Calculated properties

Formula	Space group	System	Method	Remark	Result
MgO(100) slab with 8.5 HBr per nm² adsorbed on its originally bare surface	-	1.41 nm² slab cell	HSE06//r2SCAN+rVV10	a rebuilt layer, which a real surface needn't reach	shift of the vacuum level from the unmodified surface, relative to the potential deep in the slab 2.26 eV
the gas-phase oxidative addition Ir(CH2CHCH2)(CO)2 + SiH4 → IrH(CH2CHCH2)(SiH3)(CO)2	-	-	ωB97X-D3(BJ)	-	activation entropy ΔS‡ at 298 K and 1 bar for the singlet pathway from isolated reactants -127.9 J/(mol K); zero-point vibrational energy contribution to the enthalpy of activation from separated reactants along the singlet path 3.3 kJ/mol
glassy SrTiO₃	-	reaction Sr-O + HCl → Sr-Cl + H-O of one molecule with one Sr-O bond, minimum over the sampled bonds of this type	PBE0-D3(BJ) on r2SCAN+rVV10 geometries	the same calculation in r2SCAN+rVV10 missed its lab check on reaction energies; a learned potential made the glass; the search is unsure in glasses with a metal; the attacked bond doesn't fully break	reaction energy relative to the gas-phase molecule and the pristine glass (negative = exothermic) -2.13 eV
HfSiO4	I41/amd	Mn on Hf's site, net spin 3 μB at charge 0 and 4 μB at charge -1	HSE	-	configuration coordinate displacement ΔQ for the 0/-1 transition 2.61 amu^½ Å; max. atomic displacement, 0/-1 0.24 Å
baddeleyite-type hafnia	-	Hᵢ-S_O, O site type: 3 × Hf at mean 2.08 Å, spin polarization 0 μB at q = +1 and 1 μB at q = 0	DD-r2SCAN	one charge is never the lowest (negative U); such values missed their lab check	Franck-Condon photoionization energy for electron release from charge 0 1.77 eV
β-Ga2O3 (C2/m) with Pb on 8.33% of the Ga sites (3.2×10²¹ cm⁻³)	-	periodic array of neutral dopants, site beside 6 O, at the undoped r2SCAN lattice, site symmetry m, no spin-orbit coupling	TASK on r2SCAN geometries	not checked against measurements; its carriers are neither clearly free nor bound	theoretical mean energy of the majority-spin in-gap impurity band above the valence band maximum 2.47 eV; theoretical bottom of the majority-spin impurity band in the band gap, measured from the valence band maximum 1.96 eV; theoretical upper edge of the majority-spin impurity band in the gap, measured from the valence band maximum 2.64 eV; electron filling of the in-gap majority-spin dopant band 99 %; proportion of the impurity-induced majority-spin gap states residing on lead 39 %; total projected weight on Pb's neighbors of the in-gap impurity states in the majority spin channel 51 %
O vacancy near the SiO₂/Si₀.₅Ge₀.₅(001) interface, with Si₀.₅Ge₀.₅ strained to Si	-	5.7 Å into the amorphous SiO2 from interface 1, total charge +1, reaction: Si-H-Si → Si-Si + H on a nearby anion	HSE	one path at one site in one model; not checked against measurements	activation energy of the forward reaction 2.46 eV
amorphous ternary oxide containing indium and zinc in a mole ratio of 2 to 1	-	Zn atom (bonded to 4 O; 3.50 Å from the defect) at an O vacancy (charge 0; the missing O was bonded to 3 In; nearest metals In at 1.9 Å, In at 2.0 Å, In at 2.5 Å, Zn at 3.0 Å and Zn at 3.1 Å)	HSE06 on r2SCAN geometries	such values missed their lab check; a learned potential made the glass	C_Q (e²qQ/h) of ⁶⁷Zn -17.5 MHz
reaction H2* + Cl* → HCl* + H* on Al-terminated RuAl(100) precovered with 5.6 Cl per nm²	-	slab cell with a surface area of 1.07 nm²	r2SCAN+rVV10//rev-vdW-DF2	the same calculation in rev-vdW-DF2 missed its lab check on clean surfaces' barriers; the search may have missed a lower arrangement of the layer	E_a relative to separately adsorbed reactants 1.20 eV
diamond cubic Si	Fd-3m	Au on Si's site next to interstitial vanadium (V, which isn't a vacancy), charge -1, spin 3/2, about C3v symmetry, nucleus: Si with 4 Si at 2.36 to 2.43 Å and 1 V at 2.72 Å, 2.72 Å from the atom with the most spin, mean of 3 alike	PBEsol on HSE06 geometries	sensitive to the k-mesh	net spin within the atom's Voronoi cell 0.085 electrons
rutile tin dioxide	-	Hᵢ-Ga_Sn, charge +1, spin 1/2, about C1 symmetry, nucleus: Sn with 6 O at 2.02 to 2.18 Å, 2.18 Å from the atom with the most spin	HSE	the isotropic part lacks core polarization	isotropic ¹¹⁹Sn hyperfine coupling constant A_iso 109 MHz; anisotropic ¹¹⁹Sn hyperfine coupling constant b (A∥ = a + 2b) 6.03 MHz
gas-phase dissociative electron attachment e⁻ + VCl3(OEt) → VCl2(OEt) + Cl⁻	-	-	CCSD(T)//ωB97X-D3(BJ)	not checked against measurements; some of this molecule's thresholds have a large triples correction	thermodynamic threshold energy at 0 K -0.24 eV
CH₃CCH₂/Ti₅Si₃(0001) with mixed Si/Ti termination	-	-	rev-vdW-DF2	the program warned about an electronic state; some starts fell apart, so it may be short-lived	net atoms-in-molecules (AIM) charge of the adsorbate -1.35 e; change in work function due to adsorption of one adsorbate per 1.44 nm² -0.40 eV; ω_max of the adsorbate (harmonic) 2979 1/cm
O-doped GaP (F-43m, 3.9×10²⁰ cm⁻³, 1.56% of P sites substituted)	-	periodic dopants in charge state q = 0, undoped lattice parameters from r2SCAN, w/o SOC	LAK on r2SCAN geometries	not checked against measurements	theoretical bandgap shift upon doping, measured between the host-like band edges 0.058 eV
N out-diffusion at the Si/Ti-terminated (131) face of C54-type TiSi₂	-	a < b < c setting, N coverage 1.4 nm⁻², outward, lowest-energy site ≤ 2.15 Å deep → lowest-energy surface site	r2SCAN+rVV10 on rescaled rev-vdW-DF2 geometries	not checked against measurements	E_a (overall, without ZPE) 0.00 eV
wurtzite ZnO	P63mc	Cr on Zn's site, charge +1, spin 3/2, about Cs symmetry, nucleus: O with 1 Cr at 1.89 Å and 3 Zn at 2.04 Å, 1.89 Å from the atom with the most spin	HSE	-	p-projected spin magnetization within the atom's PAW sphere 0.003 electrons
reaction [Pt(C₆H₅N₃)(H₂O)₃]²⁺ ⇌ [Pt(C₆H₅N₃)(OH)(H₂O)₂]⁺ + H⁺ in aqueous solution	-	ligand, in any protonation state: benzotriazole	LC-ωPBE-D3(BJ)/SMD//B3LYP-D4 with no outer waters and a literature proton hydration energy	the same calculation in ωB97M-V/SMD missed its lab check; the method's mean absolute error on like measurements is 4.1 log units	dissociation constant (pKa, 25 °C) 0.3
Ta₂AlC	P6₃/mmc, hexagonal	vacancy-mediated Ti diffusion, starting from an Ti_Al–V_Al pair, whose minimum-energy arrangement puts Ti on the Ta sublattice	PBEsol on r2SCAN geometries	the same calculation in r2SCAN missed its lab check	Q at fixed vacancy concentration 1.17 eV
V_O defect in amorphous InGaZnO₄ generated with a cooling rate of 3 K/ps	-	site average	DD-PBE0	a learned potential made the glass; not checked against measurements; leaves out sites that trap nothing, so probably too deep for the whole film; some of its traps are shallow in r2SCAN, and may ionise in a larger cell	transition level (2+/0) below E_c 0.21 eV; energy of the conduction band minimum relative to the (+2/0) transition level, after any downhill hop at each charge 0.13 eV
the reaction CH2CH* → C2H2* + H* on Si-terminated HfSi(210) (axes b < c < a)	-	-	rev-vdW-DF2	not checked against measurements	reaction energy for separately adsorbed reactants and products 0.24 eV
amorphous In-Ga oxide (In:Ga = 1:1)	-	In atom (bonded to 6 O; 3.40 Å from the defect) at interstitial H (charge -1; as H on metal; nearest metals Ga at 1.8 Å, In at 2.1 Å, In at 2.3 Å, In at 3.0 Å and Ga at 3.3 Å)	r²SCAN	not checked against measurements; a learned potential made the glass; usually not the lowest form at this charge; without the cell's charged background, about 0.2 eV higher per unit of positive charge; with the core hole its sign may differ	initial-state contribution to the In 1s binding energy shift from the average over In atoms in the defect-free film 0.02 eV; defect-induced initial-state shift in the In 1s binding energy of the same atom 0.05 eV
the reaction H2O* → OH* + H* on Rh(111) precovered with 2.5 Me-amd per nm²	-	1.57 nm² cell, Me-amd: N,N'-dimethylacetamidinate	rev-vdW-DF2	not checked against measurements	reaction energy for separately adsorbed reactants and products 0.00 eV
polar orthorhombic (Pca21) HfO2 with Sc on 12.5% of the cation sites and Mo on 6.25% of the cation sites	-	stress-free, one quasi-random Hf26Sc4Mo2O64 cell	r²SCAN	-	mean static dielectric constant at fixed strain 23.5; ε_a at fixed strain (static, long axis) 19.5; static relative permittivity ε_r along the b axis at constant strain 25.9; polar-axis (c) static dielectric constant, strain-clamped 25.2
α-quartz silica	-	Cuᵢ-Ga_Si, charge +1, spin 1/2, about C1 symmetry, nucleus: Si with 4 O at 1.59 to 1.64 Å, 2.82 Å from the atom with the most spin	PBEsol on HSE06 geometries	-	net spin within the atom's Voronoi cell 0.002 electrons
N-vacancy center plus extra F in the near-interface region of the Si₃N₄/Si(001) structure	-	at a depth of 3.7 Å in amorphous Si₃N₄ from interface 1	HSE	one site in one model; a metastable level; this method missed its lab check	thermodynamic charge-state transition energy (+2/+1) from the top of the silicon valence band 1.06 eV
pristine am-Al₂O₃ surface	-	C atom (in C4H12NSi; bonded to 3 H and Si; one of 2 alike) of reacted SiMe3(NMe2) (split into C4H12NSi (on Al and O) and CH3 (on Al)), adsorbed at a surface density of 0.90 × 10¹⁴ per cm²	r2SCAN on r2SCAN+rVV10 geometries	one small patch, and a learned potential made the glass; other products may be lower	ground-state partial charge on C from Bader analysis -0.80 e; QTAIM charge of C in the presence of the core hole, including the hole's charge -1.43 e; change in adsorbate Bader electron population from the ground state to the core-hole state (overestimates electron transfer) 0.09; full span of initial-state C 1s XPS shifts within the set of like atoms (highest − lowest) 0.15 eV
Al(CH₃)₂ClI* → Al(CH₃)₂Cl* + I* over the clean Al-terminated D023-ZrAl₃(110) surface	-	-	harmonic transition-state theory on rev-vdW-DF2	this method missed its lab check on barriers; the saddle is mainly another motion than the bond's breaking	log10 of the forward rate constant in s⁻¹ at 200 °C 9.0; log10 of the forward rate constant in s⁻¹ at 300 °C 9.7; log10 of the forward rate constant in s⁻¹ at 400 °C 10.2; lg(k_rev/s⁻¹) at 300 °C, site-normalised, unit coverages 5.1
gas-phase dissociation Ti(NMe2)⁺ → Ti + NMe2⁺ (rearranged)	-	-	ωB97M-V//ωB97X-D3(BJ)	not checked against measurements; a ground state's spin is unsure	D(0 K) 2.63 eV
gas-phase oxidative addition of CH₄ at Ir(C₂H₄)(acac) to form IrH(C₂H₄)(acac)(CH₃)	-	acac: acetylacetonate	transition-state theory with Eckart tunneling on r2SCAN-D4//ωB97X-D3(BJ)	the same calculation in ωB97M-V missed its lab check on rates; in ωB97M-V at 300 °C it's limited by collisions, so only an upper bound; overstated, as the saddle lies below the reactants; may be far slower at low pressure	log10 of the bimolecular rate constant in cm³/(molecule·s) at 100 °C (high-pressure limit) -9.2; log10 of the bimolecular rate constant in cm³/(molecule·s) at 200 °C (high-pressure limit) -9.2; log10 of the bimolecular rate constant in cm³/(molecule·s) at 300 °C (high-pressure limit) -9.2; log10 of the bimolecular rate constant in cm³/(molecule·s) at 400 °C (high-pressure limit) -9.1
interstitial H near the interface of SiO2 on 4H-SiC(11-20)	-	0.1 Å into the amorphous SiO2 from interface 1, bonded to 1 C at charge +1, bonded to 2 Si at charge -1	r²SCAN	one site in one model; shallow levels aren't counted; its depth differs with its charge	equilibrium defect charge at E_F − E_V = 0, referenced to the 4H-SiC valence band 1 e; q at E_F = E_CBM (4H-SiC) -1 e
near-interface indium vacancy at the Al₂O₃/In₀.₅Ga₀.₅As(001) interface with cation termination	-	9.3 Å into the In0.5Ga0.5As from interface 2, the lower cation-terminated (001) face of In0.5Ga0.5As against Al2O3, at a site bonded to 4 As	HISS	one site in one model; shallow levels aren't counted; the defect moves or rebonds away from this site	stable charge state at the VBM of In₀.₅Ga₀.₅As 3 e; q (E_F at In₀.₅Ga₀.₅As CBM) -2 e
a shorted capacitor of polar (Pca21) ZrO2 (001) between Ti-ended TiN(111) electrodes	-	8 cation planes thick, rock-salt TiN strained to fit the film, abrupt single-domain model, polarization counted from cubic fluorite, with 1/2 O removed and 1/2 N added for each outermost cation at its top interface, polarized away from the top interface, at the interface that the polarization points away from	r2SCAN+rVV10	not checked against measurements	greatest out-of-plane protrusion of the film's O atoms past its interfacial cation layer 1.65 Å